RPBE//rev-vdW-DF2 gives the dissociation step CH2NH2(a) → CH2(a) + NH2(a) on the Si-terminated (10-11) slab of hexagonal MoSi2 (remark: the surface itself rearranges) a barrier height from the adsorbed reactant to the transition state of 1.11 eV. optB88-vdW//rev-vdW-DF2 gives the reaction RhCp(CO)2* → Rh(cyclo[CCHCHCHCH])(CO)2* + H* on Rh(111) precovered with 5.7 NH per nm² (slab cell with a surface area of 1.57 nm²) (remark: the same calculation in rev-vdW-DF2 missed its lab check on clean surfaces' barriers) a barrier height from the adsorbed reactant to the transition state of 1.42 eV, a transition-state energy relative to the gas-phase reactant of -1.07 eV and a change in transition-state energy from the clean surface, with both energies relative to the gas of 1.36 eV. optB88-vdW//rev-vdW-DF2 gives the reaction Al(acac)* → Al* + acac* on Ru(0001) (acac: acetylacetonate) (remark: the same calculation in rev-vdW-DF2 missed its lab check; DFT didn't follow the whole path) a barrier height from the adsorbed reactant to the transition state of 1.24 eV. optB88-vdW//rev-vdW-DF2 predicts that the dissociation of adsorbed NBN into adsorbed BN and N on Mo(321) (remark: the same calculation in rev-vdW-DF2 missed its lab check) has a barrier height from the adsorbed reactant to the transition state of 0.98 eV. r²SCAN+rVV10//rev-vdW-DF2 gives F atom transfer from adsorbed AlCl2F to the Al-terminated Al3Ta(110) surface, leaving AlCl2* (remark: the same calculation in rev-vdW-DF2 missed its lab check; the top lies below the separated reactants or products) a barrier height from the adsorbed reactant to the transition state of 0.79 eV and a transition-state energy relative to the gas-phase reactant of -1.80 eV. RPBE//rev-vdW-DF2 gives CNH2(ads) → NH2(ads) + C(ads) on Cu(111) a barrier height from the adsorbed reactant to the transition state of 2.55 eV. optB88-vdW//rev-vdW-DF2 gives loss of one O atom from adsorbed CFCCHC(CF2)O to the surface, forming CF2CCHCCF* and O*, on Al-terminated CuAl2(001) (θ phase) (remark: the same calculation in rev-vdW-DF2 missed its lab check) a barrier height from the adsorbed reactant to the transition state of 1.09 eV. r²SCAN+rVV10//rev-vdW-DF2 predicts that H atom transfer from adsorbed CH2CCH to the Si-terminated TaSi2(10-12) surface, leaving CHCCH* (remark: the same calculation in rev-vdW-DF2 missed its lab check; the surface itself rearranges) has a barrier height from the adsorbed reactant to the transition state of 0.89 eV. RPBE//rev-vdW-DF2 predicts that the reaction SiICH3* → CH3* + SiI* on Si-terminated C54-TiSi2(111) has a barrier height from the adsorbed reactant to the transition state of 1.27 eV. RPBE//rev-vdW-DF2 gives the SiF3N(CH3)2* → SiF2N(CH3)2* + F* step on the Si-terminated RhSi(011) slab (MnP prototype, axes b < a < c) (remark: the saddle is mainly another motion than the bond's breaking; the reactant is unbound in this method, so this means little) a barrier height from the adsorbed reactant to the transition state of 0.41 eV. optB88-vdW//rev-vdW-DF2 predicts that the surface reaction CHOH(a) → COH(a) + H(a) on the N termination of ε-TaN(10-11) (remark: the same calculation in rev-vdW-DF2 missed its lab check) has a barrier height from the adsorbed reactant to the transition state of 0.74 eV. rev-vdW-DF2 predicts that the reaction CHCC* → CH* + C2* on Al-terminated Al3Ti(110) (remark: this method missed its lab check) has a barrier height from the adsorbed reactant to the transition state of 1.68 eV. optB88-vdW//rev-vdW-DF2 predicts that the SiH2I2* → SiHI2* + H* step on ruthenium/silicon-terminated CsCl-type RuSi(110) (remark: the same calculation in rev-vdW-DF2 missed its lab check; the barrier may be too low, as DFT didn't follow the whole path; it probably has a faster way to split; the saddle is mainly another motion than the bond's breaking) has a barrier height from the adsorbed reactant to the transition state of 0.27 eV and a transition-state energy relative to the gas-phase reactant of -1.46 eV. RPBE//rev-vdW-DF2 gives Cl atom transfer from adsorbed SiH3Cl to the Si-terminated Mo3Si(110) surface, leaving SiH3* a barrier height from the adsorbed reactant to the transition state of 0.29 eV and a transition-state energy relative to the gas-phase reactant of -0.61 eV. RPBE//rev-vdW-DF2 predicts that dissociation of adsorbed Si3H8 into adsorbed SiH3SiHSiH3 and an adsorbed H atom on Si-terminated PtSi(011) (axes b < a < c) (remark: the reactant is unbound in this method, so this means little) has a barrier height from the adsorbed reactant to the transition state of 0.19 eV. optB88-vdW//rev-vdW-DF2 predicts that H atom transfer from adsorbed HCN to the Al-terminated RuAl(100) surface, leaving CN* (remark: the same calculation in rev-vdW-DF2 missed its lab check; the saddle has no imaginary mode on a rigid slab) has a barrier height from the adsorbed reactant to the transition state of 0.98 eV and a transition-state energy relative to the gas-phase reactant of -0.52 eV. RPBE//rev-vdW-DF2 predicts that the elementary step AlBrI3* → AlBrI2* + I* on the Al-terminated (110) surface of γ-TiAl has a barrier height from the adsorbed reactant to the transition state of 0.00 eV. optB88-vdW//rev-vdW-DF2 predicts that the reaction Al(EtCp)* → Al* + (EtCp)* on Al/Ni-terminated NiAl(110) (remark: the same calculation in rev-vdW-DF2 missed its lab check) has a barrier height from the adsorbed reactant to the transition state of 1.75 eV and a transition-state energy relative to the gas-phase reactant of -0.77 eV. r²SCAN+rVV10//rev-vdW-DF2 predicts that the dissociation of adsorbed cyclo[C(CH2CH3)(SiCl)CHCHCHCH] into adsorbed EtCp and SiCl on the Ni/Si-terminated (111) surface of NiSi (remark: the same calculation in rev-vdW-DF2 missed its lab check; the surface itself rearranges) has a barrier height from the adsorbed reactant to the transition state of 0.68 eV. r²SCAN+rVV10//rev-vdW-DF2 gives the dissociation of adsorbed WOF4 into adsorbed WF4 and O on W(110) (remark: the same calculation in rev-vdW-DF2 missed its lab check) a barrier height from the adsorbed reactant to the transition state of 0.08 eV and a transition-state energy relative to the gas-phase reactant of -3.31 eV. r²SCAN+rVV10//rev-vdW-DF2 gives the reaction Co(Cp)* → Co* + (Cp)* on Si-terminated CoSi2(111) precovered with 16.1 Si per nm² (slab cell with a surface area of 1.12 nm²) (remark: the same calculation in rev-vdW-DF2 missed its lab check on clean surfaces' barriers) a barrier height from the adsorbed reactant to the transition state of 1.91 eV, an Ea of the reverse step, with the products adsorbed apart as the reference of 0.68 eV and a change in transition-state energy from the clean surface, with both energies relative to the gas of 0.84 eV. RPBE//rev-vdW-DF2 gives the dissociation of adsorbed CH2NH into adsorbed CHNH and H on Pt(111) a barrier height from the adsorbed reactant to the transition state of 0.69 eV and a transition-state energy relative to the gas-phase reactant of 0.08 eV. rev-vdW-DF2 gives the reaction Hf(N(CH3)2)2* → Hf(CH3NCH2)(N(CH3)2)* + H* on Si-terminated HfSi(210) (axes b < c < a) (remark: this method missed its lab check; the barrier may be too low, as DFT didn't follow the whole path) a barrier height from the adsorbed reactant to the transition state of 0.65 eV. rev-vdW-DF2 predicts that the surface reaction CHNH2_ads → CNH2_ads + H_ads on Al3Sc(111), Al/Sc termination (remark: this method missed its lab check) has a barrier height from the adsorbed reactant to the transition state of 1.31 eV.